Calculated properties

compound & space group & case & functional & remark & result & experimental value \\
\hline
Mg3ZnO4 & R3m & +2% biaxial strain in the (0001) plane, other dimensions held & AM05 & - & calculated smallest direct gap 2.280 eV & - \\
ScZnInO4 & R3m & - & PBEsol & - & lattice constant a 3.401 Å; lattice constant c 26.43 Å; density 5.443 g/cm³; mean distance to the nearest neighbour 2.029 Å; shortest distance from In to its first shell of neighbours 2.207 Å; longest distance from In to its first shell of neighbours 2.234 Å & - \\
WAg & Cmmm & - & TPSS & doubtful: it relaxed to a cell whose proportions differ from the given one's by over 8% & volume 16.3 Å³/atom & - \\
MoReSe4 & P-6m2 & - & LAK & - & density of states within about 0.2 eV of the Fermi level 0.585 states/eV per atom & - \\
Cu2InGaO4 & P-3m1 & +1% uniaxial strain along [0001] & PBEsol & - & lattice constant a 3.125 Å; lattice constant c 11.66 Å; density 6.325 g/cm³; mean distance to the nearest neighbour 1.909 Å; shortest distance from In to its first shell of neighbours 2.150 Å; longest distance from In to its first shell of neighbours 2.150 Å & - \\
Mn4HgPb & P-6m2 & +2.4% biaxial strain in the (10-10) plane & PBEsol & - & volume 16.8 Å³/atom & - \\
WMoS4 & P-3m1 & -2% biaxial strain in the (0001) plane & LDA & - & volume 16.3 Å³/atom & - \\
VOCl & Pmmn & -0.8% isotropic strain within the (001) plane & LAK & - & calculated band gap 0.36 eV & unstrained VOCl (Pmmn): band gap = 2.1 eV \\
Bi2O3 & Fd-3m & - & r2SCAN+D3(BJ) & - & lattice constant a 11.18 Å; density 8.850 g/cm³; mean distance to the nearest neighbour 2.117 Å; shortest distance from O to its first shell of neighbours 2.117 Å; longest distance from O to its first shell of neighbours 2.117 Å & Bi2O3 (P21/c): density = 9.33 g/cm³ (296.45 K) \\
LiNb2O5 & Cmmm & - & MACE-MPA-0 (machine-learned potential) & without LO-TO splitting & highest zone-center phonon 590 cm-1 & - \\
PbSrZr2O6 & Cmmm & - & SevenNet-0+D3(BJ) (machine-learned potential) & without LO-TO splitting & highest zone-center phonon 751 cm-1 & - \\
TiCoAl2 & Fm-3m & - & r2SCAN & - & volume 13.7 Å³/atom & - \\
AgCrO2 & C2/m & in the NaCrO2 lattice & PBEsol & - & electron effective mass 0.43 m_e & - \\
ordered CaS0.5Se0.5 & P-6m2 & - & r2SCAN & - & calculated band gap 3.05 eV & - \\
TaNbVN3 & P3m1 & - & revPBE & doubtful: it includes the strain energy of another functional's geometry & formation energy -0.88 eV/atom & - \\
PtSi & F-43m & - & r2SCAN & - & density 9.462 g/cm³; mean distance to the nearest neighbour 2.334 Å; lattice constant a 5.391 Å; shortest distance from Pt to another atom 2.334 Å & PtSi (MnP type, Pnma): density = 12.394 g/cm³ (X-ray density) \\